{"formula": "CuScSnS3", "sg": "Cmc21", "case": "(130) surface", "xc": "HSE06, as a correction to r²SCAN+rVV10", "remark": "about 0.4 eV less on a face of like energy", "HSE06 ionisation potential (IP) for the lowest-energy facet [eV]": 4.80, "electron affinity χ calculated with HSE06 [eV]": 3.15}
{"formula": "ScAlO3 perovskite (021) surface", "sg": "Pnma, No. 62", "xc": "r2SCAN meta-GGA", "surface formation energy [J/m^2]": 1.8}
{"formula": "B2 ScRu", "sg": "Pm-3m, No. 221", "case": "face: (1 1 0), rich: Ru", "xc": "r2SCAN meta-GGA", "γ_(110) (most stable termination, Ru-rich limit) [J/m^2]": 1.77, "(110) work function (most stable termination, Ru-rich limit) [eV]": 3.48}
{"formula": "Ag2HgGeSeS3 (001) surface", "sg": "P1, No. 1", "xc": "r²SCAN+rVV10", "remark": "may be polar", "surface formation energy [J/m^2]": 0.5}
{"formula": "Rb6SeI4", "sg": "R-3c, No. 167", "xc": "r2SCAN meta-GGA", "net spin moment [μB per atom]": 0.0}
{"formula": "Ti2Mn3Ge", "sg": "P63/mmc, No. 194", "xc": "r2SCAN meta-GGA", "ΔEf [eV/atom]": -0.3}
{"formula": "Sc3AgGa2", "sg": "P-3m1", "xc": "r2SCAN meta-GGA", "elastic shear modulus [GPa]": 35, "elastic modulus [GPa]": 92}
{"formula": "Zr5SiSb3", "sg": "P63/mcm, No. 193", "xc": "r2SCAN meta-GGA", "density [g/cm3]": 7.46, "formation energy with respect to competing phases [meV per atom]": -19, "cohesive energy Ec [eV/atom]": 5.41, "DOS(EF) [per eV per atom]": 0.42}
{"formula": "Cu2InAlSe3S", "sg": "P1", "xc": "an optimally tuned hybrid (PBE-based, with a spin-orbit correction)", "calculated difference between the minimum direct gap and the fundamental gap with the optimally tuned hybrid functional [eV]": 0.00}
{"formula": "Dy2PbN", "sg": "P63/mmc", "xc": "r2SCAN meta-GGA", "lowest antisite pair formation energy [eV]": 4.46}
{"formula": "Ti3Sn7O20", "sg": "Cmmm, No. 65", "xc": "r2SCAN meta-GGA", "elastic shear modulus [GPa]": 104, "elastic modulus [GPa]": 268}
{"formula": "Zn16TiW7O32 (010) surface", "sg": "C2, No. 5", "xc": "r²SCAN+U", "surface formation energy [J/m^2]": 0.4}
{"formula": "Cu2CdSiSe3S (111) surface", "sg": "Cm, No. 8", "xc": "r2SCAN meta-GGA", "surface formation energy [J/m^2]": 0.5}
{"formula": "Sc6Ru7Al16", "sg": "Fm-3m", "case": "(111) surface", "xc": "GGA-PBEsol", "surface formation energy [J/m^2]": 1.8}
{"formula": "RbBiSiS4", "sg": "P21/c, No. 14", "xc": "HSE06 hybrid DFT", "calculated band gap [eV]": 2.8}
{"formula": "IrSbTe", "sg": "P213, No. 198", "xc": "r2SCAN meta-GGA", "atomic volume [Å3/atom]": 22}
{"formula": "Hf2N", "sg": "Pnnm, No. 58", "xc": "r2SCAN meta-GGA", "atomic volume [Å3/atom]": 15}
{"formula": "VNi6Ge (001) surface", "sg": "P4/mmm, No. 123", "xc": "r2SCAN meta-GGA", "surface formation energy [J/m^2]": 2.1}
{"formula": "LiCaAs", "sg": "F-43m, No. 216", "xc": "the study of doping limits (r²SCAN, against HSE06's band edges)", "p-type doping limit relative to the valence band maximum [eV]": 0.44, "n-type Fermi-level limit below EC [eV]": 2.80, "doping limit (lesser of n-type and p-type) [eV]": 0.44}
{"formula": "SrLa8Ir4", "sg": "C2/m", "xc": "r2SCAN meta-GGA", "bulk modulus B [GPa]": 34}
{"formula": "Sc4NiIr3", "sg": "I4/mmm, No. 139", "xc": "r2SCAN meta-GGA", "remark": "the magnetic order is undecided", "net spin moment [μB per atom]": 0.0}
{"formula": "Mg4NiO4(OH)2 (0001) surface", "sg": "P-3m1, No. 164", "xc": "r²SCAN+U+rVV10", "E_vac − E_VBM [eV]": 3.1}
{"formula": "CuHgGaTe3", "sg": "Cm", "case": "temperature: 300", "xc": "Boltzmann equation in r²SCAN+rVV10", "remark": "without scattering by electrons", "average lattice thermal conductivity at 300 K from the Boltzmann transport equation with r2SCAN [W/(m·K)]": 2.19, "smallest principal value of the lattice thermal conductivity tensor at 300 K from the Boltzmann transport equation with r²SCAN [W/(m·K)]": 1.83, "κL,max/κL,min at 300 K (r2SCAN, BTE)": 1.49}
{"formula": "LuBi2O4I (001) surface", "sg": "P4/mmm, No. 123", "xc": "r2SCAN meta-GGA", "E_vac − E_VBM [eV]": 6.7}